HfTiNbN3 (P3m1)
functional: AM05
remark: doubtful: the result may have an error that comes from the set-up or the analysis
electronic density of states near the Fermi level (within about 0.4 eV): 0.409 states/eV per atom

Ga2AlN2As (100) surface (#44), 3.4 Å film
functional: HSE06 hybrid DFT
E_vac − E_VBM: 4.36 eV

Rb4HfTe4 (I-42m), (110) surface, 15.7 Å film
functional: HSE06 hybrid DFT
mean nearest-neighbor separation: 3.146 Å
film thickness (nucleus to nucleus): 15.09 Å
minimum nearest-neighbour distance: 2.676 Å

La4PtSeS2 (#10), neutral V_La (next to 1 Pt, 3 S and 2 Se), 32-atom cell, from the pure elements
functional: HSE06 hybrid DFT
remark: doubtful: it includes the strain energy of another functional's geometry
E_form: 2.97 eV

Mg3La4 (#65), Al_Mg, 1 in 12
functional: r2SCAN+SOC
remark: doubtful: it includes the strain energy of another functional's geometry
substitution energy E_sub: -0.64 eV

ordered Zr1.25Ti0.75N (#25), neutral V_N (site 3 of 4), 36-atom cell
functional: HISS
electronic density of states near the Fermi level (within about 0.4 eV): 0.413 states/eV per atom

ZrReS4, neutral Re-on-Zr antisite in a sheet, 36-atom cell, from the pure elements
functional: DFT (PBEsol)
E_form: 1.47 eV

MgPb4S4Se (100) surface (#44), 8.1 Å film
functional: revTPSS
remark: doubtful: it includes the strain energy of another functional's geometry
specific surface energy: 0.44 J/m²